Calculated properties

antimony cluster containing 4 atoms, supported on tantalum(110), lowest total energy among the structures sampled, no cluster-surface reaction by PBEsol (remark: the same calculation in r2SCAN+rVV10 missed its lab check; a much lower form may have been missed) → energy gain per atom on clustering of isolated adatoms (positive if clustering is favourable) 0.03 eV, energy to remove one atom from the cluster as an isolated adatom 0.01 eV, per-atom atomization energy of the supported cluster, to free atoms and the bare surface 4.84 eV, E_2 + E_2 − EN (adsorbed clusters, N the total number of atoms) 0.03 eV
free-standing (110) film of 12 cation layers cut from zinc blende (F-43m) AlN, hkl relative to a 4.4 Å × 4.4 Å × 4.4 Å cell, unpassivated by r2SCAN on r2SCAN+rVV10 geometries (remark: not checked against measurements) → surface energy per unit area (mean of both faces) 2.55 J/m², energy relative to bulk wurtzite (P63mc) 404.7 meV per cation, energy of the crystal that it was cut from relative to the bulk wurtzite (P63mc) phase 48.1 meV per cation, size of the vacuum-level shift from one face to the other 0.00 eV
Ta(CH₃O)₅ on the CH₃-modified Al₃Ta(110) slab (aluminum termination, initial CH₃ surface density 7.5 per nm²), 1.86 nm² surface supercell by rev-vdW-DF2 → longest intra-adsorbate Ta-O bond length 1.95 Å, longest intra-adsorbate C-O bond length 1.42 Å
ZnInGaO4 [R3m], Li on Ga's site, ordered model, charge -2 by HSE06 (remark: its small supercell probably lowers the symmetry) → Li self-force constant along the softest principal axis 2.7 eV/Å², intermediate principal value of the onsite force-constant tensor Φii of the lithium atom 4.5 eV/Å², on-site force constant of Li along the stiffest direction 4.5 eV/Å²
polar orthorhombic (Pca21) Hf0.5Zr0.5O2 with Ca on 3.12% of the cation sites and compensating vacancies on 1.56% of the O sites, clamped to the polar phase's (111) plane at -3% biaxial strain, in its own lowest orientation, one quasi-random Zr16Hf15CaO63 cell by LDA (remark: not checked against measurements) → ΔE relative to the polar Pca2_1 film -0.4 meV per formula unit
amorphous In-Zn oxide (In:Zn = 1:1), O atom (bonded to 3 In and 1 Zn at 1.95 to 2.28 Å), defect-free, quenched sample 2 by LAK on r2SCAN geometries (remark: such values missed their lab check; a learned potential made the glass) → nuclear quadrupole coupling constant C_Q of ¹⁷O -1.93 MHz
splitting of chemisorbed C₂H₄ into adsorbed CH₂CH and a hydrogen adatom on Si-terminated WSi₂(112) with the tetragonal structure by rev-vdW-DF2 → C–H distance in the transition state, breaking bond 1.72 Å, magnitude of the TS imaginary frequency with the slab atoms held fixed 655 cm^-1, net Bader charge of the adsorbate at the transition state -1.69 e, change in forward activation energy on including zero-point energy -0.17 eV
monoclinic HfO₂(010) sandwiched between TiN(001) electrodes with an excess of 3.7 O atoms/nm², O atom (bonded to 1 Ti at 1.96 Å and 2 Hf at 2.02 to 2.04 Å; 0.1 Å from the defect's centre; 1.9 Å into the monoclinic HfO2(010) from the electrode's outer plane) at an O vacancy (2.0 Å into the monoclinic HfO2(010) from the electrode's outer plane) in a stack by r2SCAN ΔSCF (remark: atoms' shifts narrowly missed their lab check; one small model of the interface; includes a wider rearrangement of the stack; atoms move off their sites; the defect has rebonded away from its first site; the oxide's binding energies are probably too high) → O 1s core-level binding energy referenced to EF and calibrated against one experimental peak 530.64 eV
Ge–O scission by H₂PO₄⁻(aq) in the Ge(OH)₃-OSiH₃ cluster representing the oxide of SiGe, 3 extra explicit H2O, [etchant] = 1 M, associative pathway by B3LYP-D4/C-PCM (remark: this method missed its lab check) → free energy rise between the two structures that determine the ωB97M-V barrier (25 °C) 28.1 kJ mol⁻¹
the gas-phase reaction BMe2(NEtMe) → BHMe2 + MeN=CHMe by ωB97M(2)//PBE0-D3(BJ) (remark: not checked against measurements) → ΔH^‡(298 K), single step 231.7 kJ mol⁻¹
one adsorbed Ni atom on the bare (110) surface of NiAl by r2SCAN+rVV10 → nearest-neighbor Ni distance at the saddle point of the minimum-barrier hop 2.20 Å, perpendicular height at the transition state for the most favourable hop, referenced to the clean surface's highest atom 1.63 Å, Bader charge at the saddle point of the lowest-barrier hop -0.46 e, magnitude of the adatom's Hirshfeld magnetic moment (spin only) at the easiest hop's transition state 0.84 Bohr magnetons
F-covered amorphous HfO₂ (6.7 F atoms/nm²), ligand transfer F* + BCl3 → Cl* + BFCl2, which hands Cl to a top Hf atom (originally bonded to 5 F and 1 O), surface unit cell of 1.19 nm² by transition-state theory on HSE06-D3(BJ)//r2SCAN+rVV10 (remark: r2SCAN+rVV10 missed its lab check on barriers; a higher saddle may lie on the way; a lower path may exist; much of the barrier may be the way back from a partly reacted state; one patch of a glass that a learned potential made; the barrier may be largely the molecule's release from another site; the surface is metastable, as it has a lower form) → log10 of the rate per empty site in s⁻¹ for gas-phase reactant at 1 Torr crossing the barrier at 350 °C 1.8, lg(k/s⁻¹) at 150 °C, reactant already adsorbed -1.6, lg(k/s⁻¹) at 250 °C, reactant already adsorbed 1.3, lg(k/s⁻¹) at 350 °C, reactant already adsorbed 3.3
bond scission in a free Si(OSiH₃) molecule yielding Si and SiH₃O by r2SCAN-D4//ωB97X-D3(BJ) (remark: not checked against measurements) → dissociation energy at 0 K 5.03 eV
anatase TiO2 with 1 Bi for Ti and 1 Ta for Ti in 8 formula units, lowest arrangement found, stress-free, space group P1, the ideal anatase cell's axes a ≤ b by LDA (remark: not checked against measurements) → unit cell parameter a 3.752 Å, lattice parameter b 3.790 Å, c 10.262 Å, formula unit volume Vfu 36.48 Å³, maximum angular distortion of the unit cell from 90° 0.5 °
an O vacancy in a stack of amorphous Al2O3 between Mo(110) electrodes with 6.2 more O per nm², 1.2 Å from the electrode's outer plane at interface 2, at a site bonded to 1 Al + 3 Mo, 8.9×10¹³ per cm² by r2SCAN (remark: one site in one model; unstable Bader basins) → number of electrons transferred from the defect to the electrode (Bader) 0.94
h-BN [P63/mmc], Gd on B's site by HSE06 → d_min(Gd–N), q = +1 2.12 Å, displacement of Gd from the lattice site in charge state +1 1.27 Å, d_min(Gd–N), q = 0 2.11 Å, displacement of Gd from the lattice site in charge state 0 1.08 Å, d_min(Gd–N), q = -1 2.14 Å, displacement of Gd from the lattice site in charge state -1 1.14 Å
bond scission in Ta(CH₃O)₃* to give Ta(CH₃O)₂* and CH₃O* on the N-terminated ε-TaN(10-11) slab by optB88-vdW//rev-vdW-DF2 (remark: the same calculation in rev-vdW-DF2 missed its lab check) → transition-state energy relative to the adsorbed reactant 0.61 eV
tetragonal (P42/nmc) HfO2 with La on 6.25% of the cation sites, Al on 6.25% of the cation sites and compensating vacancies on 3.12% of the O sites, stress-free, one quasi-random Hf28La2Al2O62 cell by LDA (remark: not checked against measurements; the tetragonal cell is distorted, and is tetragonal only on average) → average ion-clamped dielectric constant ε∞ 5.06
Mo(110)-(2×1) with 0.5 ML of O in threefold hollow sites, surface Mo atom (bonded to O and 9 Mo, and to N and F of the adsorbate; 1.0 Å below the adsorbate-free surface's top heavy atom) beside reacted NF3 (split into N (on Mo) and 3 × F (on Mo)), adsorbate coverage of 0.89 per nm² by r2SCAN on r2SCAN+rVV10 geometries (remark: other products may be lower) → Bader charge on Mo in the ground state 1.09 e, final-state Bader charge of Mo, including the core-hole charge 0.66 e
an extra In atom in amorphous silicon oxycarbide with 9% C and no H, charge +1, Fermi level at mid-gap, mean over cells' lowest sites by DD-PBE0 on r2SCAN geometries (remark: not checked against measurements; the glass is a bond-switching model) → E_sol (ref. free In atom) -2.01 eV
RuAl [Pm-3m, no. 221], iron diffusing by the vacancy mechanism, substitutional on the Ru site, paired with V_Ru by optB86b-vdW on r2SCAN geometries (remark: the same calculation in r2SCAN missed its lab check; an upper bound) → Ea for diffusion at constant cv 2.20 eV
bare W(110) surface, F atom (in F5Mo; bonded to Mo, and to W of the surface; one of 4 alike) of the adsorbed product of the step MoF6 → MoF5* + F*, adsorbate coverage of 0.88 per nm² by r2SCAN on r2SCAN+rVV10 geometries (remark: the product may have lower forms) → Bader charge on F in the ground state -0.69 e, final-state Bader charge of F, including the core-hole charge -0.04 e, core-hole-induced increase in the adsorbate's Bader electron count (overestimates CT) 0.59, spread of initial-state F 1s binding-energy shifts over like sites (maximum minus minimum) 0.12 eV
silicon-rich hydrogenated amorphous silicon nitride (SiN:H) with 13% H (modelled as Si52N56H16), reaction Si-Si + HF → Si-F + H-Si of one molecule with one Si-Si bond, at one 2.33 Å bond picked as typical, with the attacked Si bonded to 3 N and 1 Si, and the leaving Si to 2 N and 2 Si at angles of 102°, 111° and 134° to the bond by r2SCAN on r2SCAN+rVV10 geometries (remark: the same calculation in r2SCAN+rVV10 missed its lab check on reaction energies; the glass is a bond-switching model) → reaction energy relative to the gas-phase molecule and the pristine glass (negative = exothermic) -1.04 eV
α-cristobalite SiO2(101) with 4.9 single silanols per nm², reaction O-H* + SiCl4 → O-SiCl3* + HCl (first ligand exchange), 1.63 nm² cell by r2SCAN+rVV10 → length of the newly formed Si-O bond in the product 1.59 Å
the gas-phase dissociation SrI → Sr + I by r2SCAN-D4//ωB97X-D3(BJ) (remark: not checked against measurements; the neutral has a lower form) → dissociation energy at 0 K 3.23 eV
polar orthorhombic HfO₂ (space group Pca2_1) with 6.25% of the cations replaced by Nb and 3.12% of the anions replaced by N, zero stress, single Hf₃₀Nb₂O₆₂N₂ SQS, homogeneous polarization switching via Pbcm, O ions crossing the cation planes by r2SCAN (remark: not checked against measurements) → energy barrier to polarisation reversal, ΔEb 174.6 meV per formula unit, energy difference between the reversed and initial states at fixed dopant positions 8.0 meV per formula unit, half the switched polarization along c 68.9 μC cm⁻²
TaCl5 adsorbed on Si(100)-(2×1), with one OH and one H on each dimer, and every OH on the same side of the row, coverage 0.85 per nm², intact by r2SCAN+rVV10 → deformation energy of the surface 0.34 eV, adsorbate distortion energy 0.49 eV, E_int between the deformed adsorbate and surface -2.31 eV, nonlocal correlation contribution to the adsorption energy (dispersion) -0.48 eV, ΔE_ZPE on adsorption 0.02 eV, largest harmonic wavenumber of the adsorbed species 395 cm^-1
gaseous CuOCl by ωB97X-D3(BJ) → dipole moment 2.12 D
the reaction SiClN(CH3)2* → SiN(CH3)2* + Cl* on Si-terminated C54-TiSi2(111) by RPBE//rev-vdW-DF2 → transition-state energy relative to the adsorbed reactant 0.43 eV
corundum (Al₂O₃), nitrogen–nitrogen complex (N_{O}–N_{O}), most favourable atomic arrangement for each defect charge by r2SCAN (remark: the supercell may bias an open shell's anisotropy; not checked against measurements) → dE_f/dε_∥ ((001) biaxial strain, tension positive, charge state +1, EF = E_VBM) -92 meV/%, strain derivative of the defect formation energy for uniaxial stress along [100] (tensile strain positive), charge state +1, EF at the VBM, minimum over defect orientations -48 meV/%, upper limit over orientations of the formation energy vs. tensile strain slope, uniaxial stress along [100], charge +1, Fermi energy at the valence band edge -12 meV/%
excess oxygen atom in a-W₂C, averaged over cells, tunneling neglected by r2SCAN + harmonic transition-state theory (remark: not checked against measurements; an unconverged hop may be higher; for H in metallic glasses such barriers are mostly above the measured ones; a learned potential made the glass; may be off by several orders of magnitude) → log₁₀[D(25 °C)/(m²/s)] -48.3, log₁₀[D(100 °C)/(m²/s)] -39.9, log₁₀[D(400 °C)/(m²/s)] -25.1
monoclinic Ga₂O₃, chlorine–nitrogen complex (Cl_{O}–N_{O}), most favourable atomic arrangement for each defect charge by HSE06 (remark: not checked against measurements) → charge-state +1 relaxation volume, Fermi level pinned to the valence band edge 12.0 Å³, ΔV_rel (q = +1, EF = EC) 19.4 Å³